DFT results

amorphous phase of In-Ga-Zn-O with 5:1:3 cation stoichiometry, metal with a share of the trapped electrons at interstitial H (charge -1; with two electrons trapped on metals) by HSE06 ΔSCF on r²SCAN geometries (remark: not checked against measurements; a learned potential made the glass; most sites may ionize in a larger cell; some sites aren't minima in HSE06; most sites include a lasting rearrangement of the glass; most sites are probably less stable than at charge +1) → In 3d XPS BE shift variability between sites where the probed atom is In (1 SD, n = 32) 0.31 eV
amorphous oxide of In and Ga in the atomic ratio 1:5, metal atom (of those within 4 Å) whose 1s level changes most at an O vacancy (charge +2) by r²SCAN ΔSCF (remark: not checked against measurements; a learned potential made the glass; some sites aren't minima in HSE06; most sites include a lasting rearrangement of the glass) → In 3d XPS BE shift variability between sites where the probed atom is In (1 SD, n = 6) 0.21 eV
amorphous InGaZnO4 (cooled at 270 K/ps), metal with a share of the trapped electrons at an O vacancy holding one H (charge -1; with two electrons trapped on metals) by HSE06 ΔSCF on r²SCAN geometries (remark: not checked against measurements; a learned potential made the glass; most sites may ionize in a larger cell; some sites aren't minima in HSE06; most sites include a lasting rearrangement of the glass; most sites are probably less stable than at charge +1) → In 3d XPS BE shift variability between sites where the probed atom is In (1 SD, n = 28) 0.42 eV
amorphous oxide of In and Zn in the atomic ratio 2:1, nearest metal to an H on metal at an O vacancy holding one H (charge +1) by HSE06 ΔSCF on r²SCAN geometries (remark: not checked against measurements; a learned potential made the glass; some sites aren't minima in HSE06; some sites include a lasting rearrangement of the glass) → In 3d XPS BE shift variability between sites where the probed atom is In (1 SD, n = 17) 0.27 eV
amorphous phase of In-Ga-Zn-O with 10:1:1 cation stoichiometry, metal atom (of those within 4 Å) whose 1s level changes most at an O vacancy (charge +2) by HSE06 ΔSCF on r²SCAN geometries (remark: not checked against measurements; a learned potential made the glass; some sites aren't minima in HSE06; some sites include a lasting rearrangement of the glass) → In 3d XPS BE shift variability between sites where the probed atom is In (1 SD, n = 26) 0.31 eV, Zn 2p XPS BE shift variability between sites where the probed atom is Zn (1 SD, n = 5) 0.27 eV